First-principles data

| formula | space group | system | functional | remark | result |
|---|---|---|---|---|---|
| NbMo$_{2}$S$_{5}$Se | Cm | 2D slab, 1 monolayer | rev-vdW-DF2 | - | average DOS within approximately ±0.2 eV of the Fermi level 0.387 states/eV per atom |
| wolframite InTaO4 | P2/c | (001) surface, 5.2 Å film | DFT-LDA | doubtful: it includes the strain energy of another functional's geometry | surface energy per unit area 1.53 J m-2 |
| (100) CuNb$_{2}$O$_{6}$ surface | P$\bar{1}$ | 3.6-Å-thick slab | HSE | not the ground state | ionization energy 7.43 eV |
| Ta4NbIr5 | P4/mmm | (110) surface, 8.1 Å film | r²SCAN+SOC | doubtful | average DOS within approximately ±0.2 eV of the Fermi level 0.875 states/eV per atom |
| Au$_{4}$In$_{5}$Sn$_{3}$ | Cm | Cd$_{\mathrm{In}}$ (site 3 of 5), 1 out of 15 | r²SCAN | - | lattice parameter along the a axis 8.089 angstrom; lattice constant b 4.686 angstrom; lattice parameter c 15.54 angstrom; average distance from the dopant site to its 4 nearest neighbors 2.886 angstrom; volumetric strain based on volume per atom -0.335 % |
| (010) AuGaSe$_{2}$ surface | Pna2$_{1}$ | 8.5-Å-thick slab | optB86b-vdW | - | ionization energy 5.65 eV |
| Ga$_{3}$Al$_{4}$P$_{7}$ | Imm2 | In$_{\mathrm{Al}}$ (site 1 of 2), 1 out of 8 | r²SCAN+SOC | - | substitution energy E$_{sub}$ 0.84 eV |
| (010) MgTe surface | Pmmn | 7.0-Å-thick slab | BLYP | - | surface energy per unit area 0.21 J m-2 |
| Cu$_{2}$HgSnSTe$_{3}$ | Cm | Cd$_{\mathrm{Hg}}$, 1 out of 4 | PET-MAD-S 1.6 (machine-learned potential) | - | substitution energy E$_{sub}$ -0.82 eV |
| TiCoSn | Pnma | - | HISS | - | calculated E$_{g}$ 0.00 eV |
| Ba$_{2}$TiRuO$_{6}$ | Fm$\bar{3}$m | - | GGA-PBEsol | - | calculated E$_{g}$ 0.00 eV |
| (010) W$_{3}$Mo$_{2}$Ni surface | Amm2 | 6.4-Å-thick slab | HSE | - | calculated E$_{g}$ 0.00 eV |
| Ag6Cu | I4/mmm | Cd substituting for Ag (site 1 of 3), 1 in 30 | r²SCAN+SOC | - | average DOS within approximately ±0.4 eV of the Fermi level 0.264 states/eV per atom |
| Na3Sr3Sb2Bi | P-62m | - | PET-OMat-S (machine-learned potential) | - | K$_{0}$ 27 GPa |
| InAl3N4 | P21 | neutral Al-on-In antisite, 32-atom cell | vdW-DF-C09 | - | calculated maximum bandgap in the neighbourhood of the Fermi energy 2.860 eV; calculated E$_{gap}$ (HOMO-LUMO) 2.860 eV |
| Sr$_{2}$CaIr | Pnma | neutral V$_{\mathrm{Ca}}$, periodic cell with 32 atoms | r²SCAN | - | average outward movement of the atoms coordinating the defect site 0.141 angstrom; maximum displacement of a host atom from its unrelaxed position 0.339 angstrom |